{"formula": "AgAuZn14", "sg": "Amm2", "case": "recoil-free γ-ray resonance absorption by gold-197", "xc": "r2SCAN", "Au quadrupole splitting [mm/s]": -0.41, "EFG tensor eigenvalue Vzz for Au [×10²¹ V/m²]": -3.55, "(Vxx − Vyy)/Vzz at the Au site": 0.75}
{"formula": "EuAuIn", "sg": "Pnma", "case": "recoil-free γ-ray resonance absorption by gold-197", "xc": "r2SCAN", "Au quadrupole splitting [mm/s]": 2.42, "EFG tensor eigenvalue Vzz for Au [×10²¹ V/m²]": 22.7, "(Vxx − Vyy)/Vzz at the Au site": 0.21}
{"formula": "Pt3AuZn2", "sg": "P4/mmm", "case": "recoil-free γ-ray resonance absorption by gold-197", "xc": "r2SCAN", "Au quadrupole splitting [mm/s]": -0.23, "EFG tensor eigenvalue Vzz for Au [×10²¹ V/m²]": -2.19, "(Vxx − Vyy)/Vzz at the Au site": 0.00}
{"formula": "LaRhPdAu", "sg": "Pmmm", "case": "197Au Mössbauer spectrum", "xc": "r2SCAN", "Au quadrupole splitting [mm/s]": -2.23, "EFG tensor eigenvalue Vzz for Au [×10²¹ V/m²]": -20.9, "(Vxx − Vyy)/Vzz at the Au site": 0.13}
{"formula": "NbNiAu", "sg": "C2/m", "case": "recoil-free γ-ray resonance absorption by gold-197", "xc": "r2SCAN", "Au quadrupole splitting [mm/s]": 0.40, "EFG tensor eigenvalue Vzz for Au [×10²¹ V/m²]": 3.55, "(Vxx − Vyy)/Vzz at the Au site": 0.63}
{"formula": "Pd6AuAl", "sg": "P4/mmm", "case": "recoil-free γ-ray resonance absorption by gold-197", "xc": "r2SCAN", "Au quadrupole splitting [mm/s]": 0.26, "EFG tensor eigenvalue Vzz for Au [×10²¹ V/m²]": 2.40, "(Vxx − Vyy)/Vzz at the Au site": 0.00}
{"formula": "Mg3Pd2AuIn3", "sg": "P-62m", "case": "recoil-free γ-ray resonance absorption by gold-197", "xc": "r2SCAN", "Au quadrupole splitting [mm/s]": 2.05, "EFG tensor eigenvalue Vzz for Au [×10²¹ V/m²]": 19.4, "(Vxx − Vyy)/Vzz at the Au site": 0.00}
{"formula": "Sr5Au2Bi5", "sg": "C2/m", "case": "recoil-free γ-ray resonance absorption by gold-197", "xc": "r²SCAN+rVV10", "Au quadrupole splitting [mm/s]": 3.43, "EFG tensor eigenvalue Vzz for Au [×10²¹ V/m²]": 32.2, "(Vxx − Vyy)/Vzz at the Au site": 0.14}